First-principles data

Q: What does r2SCAN give for C54-TiSi$_{2}$(010)/Si(001) interface with S substituted for Si (areal density 1.35 × 10¹⁴ cm⁻²) (remark: the contact is strongly strained; an idealized interface; this method failed its lab check)?
A: The segregation energy (from the interior of Si) is -2.59 eV, the segregation energy (from the interior of C54-TiSi2) is -0.79 eV and the partition energy (inside C54-TiSi2 less inside Si) is -1.80 eV.

Q: What does r2SCAN give for arsenic replacing germanium or silicon at the interface of PtSi(110) on Si$_{0.5}$Ge$_{0.5}$(111) (areal density 1.25 × 10¹⁴ cm⁻²) (remark: a nearly equal site gives another shift; the reference site may not be converged; a lone dopant may differ; an idealized interface; this method failed its lab check)?
A: The segregation energy (from the interior of Si0.5Ge0.5) is -0.88 eV, the segregation energy (from the interior of PtSi) is -1.66 eV and the partition energy (inside PtSi less inside Si0.5Ge0.5) is 0.78 eV.

Q: What does r2SCAN give for Cl as an interstitial at the interface of PtSi(110) on Si(111) (1.3×10¹⁴ per cm²) (remark: another sort of site lies lower; a lone dopant may differ; an idealized interface; this method failed its lab check)?
A: The segregation energy (from the interior of Si) is -2.62 eV, the segregation energy (from the interior of PtSi) is -5.04 eV, the partition energy (inside PtSi less inside Si) is 2.43 eV and the shift of the electron barrier (doped less clean) is 0.00 eV.

Task: estimate the r2SCAN result for interstitial Cu at the SiO$_{2}$/Si(110) interface, graded model (areal density 1.59 × 10¹⁴ cm⁻²) (remark: another sort of site lies lower; a nearly equal site gives another shift; an idealized interface; this method failed its lab check).
Answer: segregation energy (from the interior of Si) -0.05 eV

Task: estimate the HSE06 result for substitutional Te on the Ge site at the GaAs/Ge(001) interface (areal density 1.55 × 10¹⁴ cm⁻²).
Answer: segregation energy (from the interior of Ge) -0.29 eV

Q: What does HSE06 give for Al in place of Si at the interface of SiO2 on Si(111), graded model (1.95×10¹⁴ per cm²) (remark: a nearly equal site gives another shift; a lone dopant may differ; an idealized interface; this method failed its lab check)?
A: The segregation energy (from the interior of Si) is -1.01 eV and the potential step from the dopant (rise of SiO2's bands against Si's) is 0.44 eV.

Task: estimate the r2SCAN result for antimony replacing silicon at the interface between TiSi(010) and Si(110) (areal density 0.8 × 10¹⁴ cm⁻²) (remark: the contact is strongly strained; an idealized interface; this method failed its lab check).
Answer: segregation energy (from the interior of Si) -1.31 eV and segregation energy (from the interior of TiSi) -2.28 eV

Task: estimate the r2SCAN result for W in place of Ti at the interface of C54-TiSi2(010) on Si(001) (0.67×10¹⁴ per cm²) (remark: the contact is strongly strained; an idealized interface; this method failed its lab check).
Answer: segregation energy (from the interior of C54-TiSi2) 0.08 eV

Task: estimate the r2SCAN result for C54-TiSi$_{2}$(010)/Si(001) interface with Sb substituted for Si (areal density 1.35 × 10¹⁴ cm⁻²) (remark: the contact is strongly strained; the reference site may not be converged; an idealized interface; this method failed its lab check).
Answer: segregation energy (from the interior of Si) -0.91 eV, segregation energy (from the interior of C54-TiSi2) -0.49 eV and partition energy (inside C54-TiSi2 less inside Si) -0.42 eV

Q: What does HSE06 give for selenium impurity on the Si site at an abrupt Si(110)/SiO$_{2}$ interface (areal density 1.59 × 10¹⁴ cm⁻²) (remark: another sort of site lies lower; an idealized interface; this method failed its lab check)?
A: The segregation energy (from the interior of Si) is -1.33 eV and the potential step from the dopant (rise of SiO2's bands against Si's) is 0.00 eV.

Q: What does r2SCAN give for C in place of N at the interface of Pt(001) on GaN(0001) (1.42×10¹⁴ per cm²) (remark: the reference site may not be converged; an idealized interface; this method failed its lab check on Si and Ge)?
A: The segregation energy (from the interior of GaN) is -0.72 eV.

Q: What does r2SCAN give for the copper interstitial at the interface between In$_{0.5}$Ga$_{0.5}$As and the InP(001) substrate (areal density 1.43 × 10¹⁴ cm⁻²)?
A: The segregation energy (from the interior of InP) is -0.03 eV, the segregation energy (from the interior of In0.5Ga0.5As) is 0.01 eV and the partition energy (inside In0.5Ga0.5As less inside InP) is -0.04 eV.

Q: What does r2SCAN give for bismuth replacing silicon at the interface between WSi$_{2}$(110) and Si(001) (areal density 0.56 × 10¹⁴ cm⁻²) (remark: the reference site may not be converged; an idealized interface; this method failed its lab check)?
A: The segregation energy (from the interior of Si) is -0.85 eV and the segregation energy (from the interior of WSi2) is -3.71 eV.

Q: What does HSE06 give for S in place of Si at the interface of NiSi2(110) on Si(110) (1.59×10¹⁴ per cm²) (remark: an idealized interface; the same calculation in r2SCAN failed its lab check)?
A: The segregation energy (from the interior of Si) is -1.51 eV, the segregation energy (from the interior of NiSi2) is -1.15 eV, the partition energy (inside NiSi2 less inside Si) is -0.36 eV and the shift of the electron barrier (doped less clean) is -0.11 eV.

Task: estimate the r2SCAN result for boron replacing silicon at the interface between PtSi(110) and Si(111) (areal density 1.3 × 10¹⁴ cm⁻²) (remark: an idealized interface; this method failed its lab check).
Answer: segregation energy (from the interior of Si) -0.81 eV, segregation energy (from the interior of PtSi) -1.11 eV, partition energy (inside PtSi less inside Si) 0.30 eV and shift of the electron barrier (doped less clean) 0.33 eV

Task: estimate the r2SCAN result for substitutional B on the Si site at the CaF$_{2}$/Si(111) interface (areal density 0.49 × 10¹⁴ cm⁻²) (remark: an idealized interface; this method failed its lab check).
Answer: segregation energy (from the interior of Si) 0.05 eV

Task: estimate the HSE06 result for Si in place of In at the interface of Au(001) on InP(001) (1.43×10¹⁴ per cm²) (remark: a nearly equal site gives another shift; the reference site may not be converged; an idealized interface; the same calculation in r2SCAN failed its lab check on Si and Ge).
Answer: segregation energy (from the interior of InP) -0.71 eV

Q: What does r2SCAN give for Ge substituting for Ga or In at the In$_{0.5}$Ga$_{0.5}$P/GaAs(001) interface (areal density 0.78 × 10¹⁴ cm⁻²)?
A: The segregation energy (from the interior of GaAs) is -0.03 eV and the segregation energy (from the interior of In0.5Ga0.5P) is -0.14 eV.

Q: What does HSE06 give for gallium substituting for silicon at the Ag(111)/Si(111) interface (areal density 1.95 × 10¹⁴ cm⁻²) (remark: another sort of site lies lower; an idealized interface; the same calculation in r2SCAN failed its lab check)?
A: The segregation energy (from the interior of Si) is -0.67 eV and the shift of the electron barrier (doped less clean) is -0.04 eV.

Task: estimate the HSE06 result for P in place of As at the interface of In0.5Al0.5As on In0.5Ga0.5As(001) (1.44×10¹⁴ per cm²).
Answer: segregation energy (from the interior of In0.5Ga0.5As) -0.06 eV, segregation energy (from the interior of In0.5Al0.5As) 0.00 eV, partition energy (inside In0.5Al0.5As less inside In0.5Ga0.5As) -0.06 eV and shift of the band offsets (In0.5Al0.5As less In0.5Ga0.5As) 0.00 eV

Task: estimate the HSE06 result for Y replacing Ti at the interface between C49-TiSi$_{2}$(131) and Si(111) (areal density 1.3 × 10¹⁴ cm⁻²) (remark: an idealized interface; the same calculation in r2SCAN failed its lab check).
Answer: segregation energy (from the interior of C49-TiSi2) -1.61 eV and shift of the electron barrier (doped less clean) -0.12 eV

Q: What does HSE06 give for B in place of Ge or Si at the interface of NiSi0.5Ge0.5(010) on Si0.5Ge0.5(001) (1.62×10¹⁴ per cm²) (remark: an idealized interface; the same calculation in r2SCAN failed its lab check)?
A: The segregation energy (from the interior of Si0.5Ge0.5) is -1.04 eV, the segregation energy (from the interior of NiSi0.5Ge0.5) is -1.02 eV, the partition energy (inside NiSi0.5Ge0.5 less inside Si0.5Ge0.5) is -0.02 eV and the shift of the electron barrier (doped less clean) is 0.09 eV.

Task: estimate the r2SCAN result for Se in place of Ge or Si at the interface of NiSi0.5Ge0.5(10-1) on Si0.5Ge0.5(111) (1.88×10¹⁴ per cm²) (remark: an idealized interface; this method failed its lab check).
Answer: segregation energy (from the interior of Si0.5Ge0.5) -2.55 eV, segregation energy (from the interior of NiSi0.5Ge0.5) -1.69 eV, partition energy (inside NiSi0.5Ge0.5 less inside Si0.5Ge0.5) -0.86 eV and shift of the electron barrier (doped less clean) -0.10 eV

Q: What does r2SCAN give for N_Si substitutional defect at the Si(001)-SiO$_{2}$ interface, rough-interface model (areal density 1.69 × 10¹⁴ cm⁻²) (remark: another sort of site lies lower; the reference site may not be converged; a lone dopant may differ; an idealized interface; this method failed its lab check)?
A: The segregation energy (from the interior of Si) is -1.80 eV.

Q: What does HSE06 give for Sn in place of Al, Ga or In at the interface of In0.5Al0.5As on In0.5Ga0.5As(001) (1.44×10¹⁴ per cm²)?
A: The segregation energy (from the interior of In0.5Ga0.5As) is 0.04 eV, the segregation energy (from the interior of In0.5Al0.5As) is -0.07 eV and the partition energy (inside In0.5Al0.5As less inside In0.5Ga0.5As) is 0.12 eV.

Task: estimate the r2SCAN result for La_Ti substitutional defect at the interface between TiSi(101) and Si(001) (areal density 0.84 × 10¹⁴ cm⁻²) (remark: another sort of site lies lower; an idealized interface; this method failed its lab check).
Answer: segregation energy (from the interior of TiSi) -1.44 eV and shift of the electron barrier (doped less clean) -0.09 eV

Q: What does r2SCAN give for C substituting for As at the Al$_{0.5}$Ga$_{0.5}$As/GaAs(001) heterointerface (areal density 0.78 × 10¹⁴ cm⁻²)?
A: The segregation energy (from the interior of GaAs) is -0.24 eV and the segregation energy (from the interior of Al0.5Ga0.5As) is -0.07 eV.

Q: What does r2SCAN give for aluminum replacing silicon at the interface between TiSi(010) and Si(110) (areal density 0.8 × 10¹⁴ cm⁻²) (remark: the contact is strongly strained; the reference site may not be converged; an idealized interface; this method failed its lab check)?
A: The segregation energy (from the interior of Si) is -1.34 eV and the segregation energy (from the interior of TiSi) is -1.34 eV.

Q: What does HSE06 give for Mn in place of Al or Ga at the interface of Al0.25Ga0.75N on GaN(0001) (2.85×10¹⁴ per cm²)?
A: The segregation energy (from the interior of GaN) is -0.01 eV and the shift of the band offsets (Al0.25Ga0.75N less GaN) is 0.11 eV.

Task: estimate the HSE06 result for S_P substitutional defect at the interface between Au(001) and InP(001) (areal density 1.43 × 10¹⁴ cm⁻²) (remark: the reference site may not be converged; a lone dopant may differ; an idealized interface; the same calculation in r2SCAN failed its lab check on Si and Ge).
Answer: segregation energy (from the interior of InP) -0.82 eV

Q: What does r2SCAN give for C in place of Si at the interface of Ti5Si3(10-11) on Si(001) (1.69×10¹⁴ per cm²) (remark: another sort of site lies lower; the contact is strongly strained; a lone dopant may differ; an idealized interface; this method failed its lab check)?
A: The segregation energy (from the interior of Si) is -1.03 eV, the segregation energy (from the interior of Ti5Si3) is -1.10 eV and the partition energy (inside Ti5Si3 less inside Si) is 0.08 eV.

Q: What does r2SCAN give for C substituting for N at the Al$_{0.25}$Ga$_{0.75}$N/GaN(0001) heterointerface (areal density 2.85 × 10¹⁴ cm⁻²)?
A: The segregation energy (from the interior of GaN) is -0.01 eV, the segregation energy (from the interior of Al0.25Ga0.75N) is -0.35 eV and the partition energy (inside Al0.25Ga0.75N less inside GaN) is 0.35 eV.